- CaBi2MnO6 (R3, no. 146): r²SCAN+U per-axis rms displacement of Ca atoms from equilibrium at 298 K 0.083 Å, per-axis rms displacement of Bi atoms from equilibrium at 298 K 0.090 Å, per-axis rms displacement of Mn atoms from equilibrium at 298 K 0.070 Å, per-axis rms displacement of O atoms from equilibrium at 298 K 0.097 Å
- rhombohedral CuFeO2: HSEsol E_f -1.30 eV/atom; vs expt.: formation enthalpy = -512.9 kJ/mol (298 K)
- Rh3PdPt4 (I4/mmm, no. 139): r²SCAN+SOC Pd orbital moment for magnetization along the c axis 0.018 μB, Pt orbital moment for magnetization along the c axis 0.074 μB, orbital contribution to the Pd magnetic moment with spins oriented along the a axis 0.002 μB, orbital contribution to the Pt magnetic moment with spins oriented along the a axis 0.077 μB
- VIrGa (Cmcm, no. 63): r²SCAN+SOC orbital magnetic moment of iridium with spins along the b axis 0.017 μB, Ir orbital moment for magnetization along the c axis 0.022 μB
- WRhPt2 (Pmmn, no. 59): DFT-r2SCAN principal component of the electric field gradient at the platinum site -2.78 ×10²¹ V/m², ηQ(Pt) 0.48
- Sr8AuAs5 (I-4, no. 82): r²SCAN+rVV10 principal component of the electric field gradient at the gold site -2.35 ×10²¹ V/m², ηQ(Au) 0.00, absolute value of eQV_zz/h at the gold nucleus 31.1 MHz, highest Au NQR frequency 15.6 MHz
- Co6NiRh (P-6m2, no. 187): r²SCAN+SOC anisotropy constant K 0.55 MJ/m³, magnetic anisotropy energy (MAE) 0.043 meV per magnetic atom, magnetic anisotropy field HK 0.84 T, hardness parameter κ 0.51, upper bound on (BH)_max 533 kJ/m³
- MnCu5Al2 (P4/mmm, no. 123): r²SCAN+SOC anisotropy constant K 0.077 MJ/m³, magnetic anisotropy energy (MAE) 0.048 meV per magnetic atom
- Sc3Fe (Cmcm, no. 63): r²SCAN+SOC Fe orbital moment for magnetization along the c axis 0.042 μB, orbital contribution to the Fe magnetic moment with spins oriented along the a axis 0.038 μB
- NiPt2Cu (P4/mmm): DFT-r2SCAN principal component of the electric field gradient at the platinum site 5.18 ×10²¹ V/m², ηQ(Pt) 0.31
- Ti2Bi (I4/mmm, no. 139): DFT-r2SCAN F_vib(200 K) 3 meV per atom
- SrHgCd2F8 (Pmmm, no. 47): DFT-r2SCAN absolute value of eQV_zz/h at the mercury nucleus 31.3 MHz, highest Hg NQR frequency 17.2 MHz
- BiTa7O19 (P-6c2, no. 188), at 300 K: DFT-r2SCAN lattice thermal conductivity κl in the c direction 2.7 W m⁻¹ K⁻¹
- La2Ga (Immm, no. 71): DFT-r2SCAN intraband plasma frequency 3.35 eV, root mean square (RMS) electron velocity on the Fermi surface 3.97 ×10⁵ m/s, bulk resistivity × electron mean free path 19.4 ×10⁻¹⁶ Ω m², minimum plasma energy ħω_p 2.26 eV, largest principal plasma frequency 4.48 eV, ρ0λ along the best axis 11.7 ×10⁻¹⁶ Ω m²
- CsSnPS4 (Pnma, no. 62), p-type conduction: HSE06+SOC 300 K Seebeck coefficient when doped to 1e+18 carriers per cubic centimeter 623 μV/K, 300 K Seebeck coefficient when doped to 1e+19 carriers per cubic centimeter 425 μV/K, 300 K Seebeck coefficient when doped to 1e+20 carriers per cubic centimeter 226 μV/K, 300 K Seebeck coefficient when doped to 1e+21 carriers per cubic centimeter 34 μV/K
- bixbyite In2O3, B replacing O (BO): r²SCAN with HSE06 band edges (remark: further charges may be stable) (3+/2+) charge transition level above the VBM 2.37 eV, (3+/2+) charge transition level below the CBM 0.23 eV, (2+/+) charge transition level above the VBM 2.50 eV, (2+/+) charge transition level below the CBM 0.10 eV, (+/0) charge transition level above the VBM 2.57 eV